First-principles data

CoNiO4 (P2/m), sheet, 1 layer; PBE+D3(BJ); cleavage energy: 0.33 J m⁻²